Calculated properties

| formula | system | method | remark | energy required to break the bond at T = 0 K [eV] |
|---|---|---|---|---|
| removal of one fluorine atom from an isolated CH2FCH2 molecule to leave C2H4 | parent molecule: 2-fluoroethyl radical | B2GP-PLYP-D3(BJ)//ωB97X-D3(BJ) | not checked against measurements | 1.98 |
| gas-phase dissociation SnHMe → SnH + CH3 | - | ωB97M-V//ωB97X-D3(BJ) | not checked against measurements | 2.31 |
| removal of one hydrogen atom from an isolated AlH(NCO) molecule to leave Al(NCO) | - | B2GP-PLYP-D3(BJ)//ωB97X-D3(BJ) | not checked against measurements | 1.55 |
| the gas-phase dissociation SiH2FI → SiH2I + F | - | CCSD(T)//ωB97X-D3(BJ) | not checked against measurements | 6.43 |
| the gas-phase dissociation CHFCl → CFCl + H | - | B2GP-PLYP-D3(BJ)//ωB97X-D3(BJ) | not checked against measurements | 3.28 |
| the gas-phase dissociation HfCl2I → HfClI + Cl | - | B2GP-PLYP-D3(BJ)//ωB97X-D3(BJ) | not checked against measurements | 5.22 |
| loss of OH from ZnF(OH) to give ZnF in the gas phase | - | CCSD(T)//ωB97X-D3(BJ) | not checked against measurements | 4.27 |
| the gas-phase dissociation InBr3(py) → InBr3 + pyridine | py: pyridine | PBE0-D3(BJ)//ωB97X-D3(BJ) | not checked against measurements | 1.31 |
| the gas-phase dissociation Co(CO)3 → Co(CO)2 + CO | - | CCSD(T)//ωB97X-D3(BJ) | not checked against measurements; some of this molecule's thresholds have a large triples correction; spin-contaminated | 1.23 |
| removal of one chlorine atom from an isolated RhCl(PF3) molecule to leave Rh(PF3) | - | PBE0-D3(BJ)//ωB97X-D3(BJ) | not checked against measurements; a ground state's spin is unsure | 3.25 |
| the gas-phase dissociation CFBr2I → CBr2I + F | - | ωB97M-V//ωB97X-D3(BJ) | not checked against measurements | 4.42 |
| the gas-phase dissociation Hf(MeCp)Me → HfMe + MeCp | - | B2GP-PLYP-D3(BJ)//ωB97X-D3(BJ) | not checked against measurements | 4.42 |
| the gas-phase dissociation WCl5(NHMe) → WCl5 + NHMe | - | B2GP-PLYP-D3(BJ)//ωB97X-D3(BJ) | not checked against measurements | 2.53 |
| the gas-phase dissociation SiCl2(NMe2) → SiCl(NMe2) + Cl | - | CCSD(T)//ωB97X-D3(BJ) | not checked against measurements | 2.60 |
| gas-phase dissociation 1-C6H12 → CH3CH2CHCH2CHCH2 + H | parent molecule: 1-hexene | B2GP-PLYP-D3(BJ)//ωB97X-D3(BJ) | not checked against measurements | 4.12 |
| gas-phase dissociation MnMe(CO)4 → MnMe(CO)3 + CO | - | r²SCAN-D4//ωB97X-D3(BJ) | not checked against measurements; a ground state's spin is unsure | 1.59 |